DFT results

decomposition of B2* to 2 B* on Si-terminated NiSi₂(111) by rev-vdW-DF2 (remark: this method missed its lab check) => activation barrier from the adsorbed reactant 1.61 eV
the reaction ScI* → Sc* + I* on Al/Sc-terminated Al3Sc(111) precovered with 13.8 Al per nm², 1.16 nm² cell by rev-vdW-DF2 (remark: this method missed its lab check on clean surfaces' barriers; the saddle has no imaginary mode on a rigid slab) => activation barrier from the adsorbed reactant 1.10 eV, reverse activation barrier from the separately adsorbed products 0.05 eV
reaction MoH2(cyclo[CCHCHCHCH])(Cp)* → MoH2(Cp)* + cyclo[CCHCHCHCH]* on Mo(321) by RPBE//rev-vdW-DF2 => activation barrier from the adsorbed reactant 0.30 eV
breakdown of Ru(C₂H₄)Cl(CO)₃ already adsorbed on ruthenium (0001) into RuCl(CO)₃* and C₂H₄* by RPBE//rev-vdW-DF2 (remark: a ligand is bound by another atom than usual; only an estimate, as no saddle converged) => activation barrier from the adsorbed reactant 0.63 eV
the reaction SiHBr2* → SiHBr* + Br* on Si-terminated hexagonal MoSi2(10-11) by r2SCAN+rVV10//rev-vdW-DF2 (remark: the same calculation in rev-vdW-DF2 missed its lab check; the surface itself rearranges; an earlier saddle may be higher) => activation barrier from the adsorbed reactant 0.03 eV
the reaction Ta((CH3)3CN)* → Ta(CH3C(CH2)(CH3)N)* + H* on Al-terminated Al3Ta(110) by r2SCAN+rVV10//rev-vdW-DF2 (remark: the same calculation in rev-vdW-DF2 missed its lab check; the barrier may be too low, as DFT didn't follow the whole path) => activation barrier from the adsorbed reactant 0.89 eV
the reaction cyclo[CH(SiH)CHCHCHCH]* → (Cp)* + SiH* on Si-terminated TaSi2(10-12) by r2SCAN+rVV10//rev-vdW-DF2 (remark: the same calculation in rev-vdW-DF2 missed its lab check) => activation barrier from the adsorbed reactant 0.70 eV
the reaction CH3NC(CH3)NCH* → CH3NC(CH3)NC* + H* on Ni(111) by rev-vdW-DF2 (remark: this method missed its lab check) => activation barrier from the adsorbed reactant 0.49 eV
reaction AlH(iPr-amd)* → Al(iPr-amd)* + H* on Co(0001), iPr-amd: N,N'-diisopropylacetamidinate by rev-vdW-DF2 (remark: this method missed its lab check) => activation barrier from the adsorbed reactant 0.20 eV
fluorine transfer from adsorbed Ta(NH)F to the N-terminated ε-TaN(101̄1) surface to form adsorbed Ta(NH) by RPBE//rev-vdW-DF2 => activation barrier from the adsorbed reactant 1.20 eV
the reaction WOCl2* → WOCl* + Cl* on W(110) by r2SCAN+rVV10//rev-vdW-DF2 (remark: the same calculation in rev-vdW-DF2 missed its lab check) => activation barrier from the adsorbed reactant 0.25 eV
surface dissociation step CH₃C(O)CC(CH₃)O* + * → CH₃CCC(CH₃)O* + O* on Al/Ni-terminated NiAl(110) by optB88-vdW//rev-vdW-DF2 (remark: the same calculation in rev-vdW-DF2 missed its lab check) => activation barrier from the adsorbed reactant 0.68 eV
dissociation of adsorbed CH₃N(CH₂)CH₂CH₂N(CH₃)CH₃ into adsorbed CH₃N(CH₃)CH₂CH₂NCH₃ and CH₂ on the Si-terminated CoSi₂(111) surface by optB88-vdW//rev-vdW-DF2 (remark: the same calculation in rev-vdW-DF2 missed its lab check) => activation barrier from the adsorbed reactant 0.54 eV
CH₂CHCH₂_ad → CH₂CCH₂_ad + H_ad on δ-Ni₂Si (100) (Ni-terminated, axes b < a < c) by r2SCAN+rVV10//rev-vdW-DF2 (remark: the same calculation in rev-vdW-DF2 missed its lab check) => activation barrier from the adsorbed reactant 1.16 eV
CH₂C(a) → CH₂(a) + C(a) on the iridium (111) surface by optB88-vdW//rev-vdW-DF2 (remark: the same calculation in rev-vdW-DF2 missed its lab check; further bonds break past the saddle) => activation barrier from the adsorbed reactant 1.91 eV
reaction Al(N(CH3)2)2* → Al(N(CH3)2)* + N(CH3)2* on Al-terminated θ-CuAl2(001) by optB88-vdW//rev-vdW-DF2 (remark: the same calculation in rev-vdW-DF2 missed its lab check; the surface itself rearranges) => activation barrier from the adsorbed reactant 0.78 eV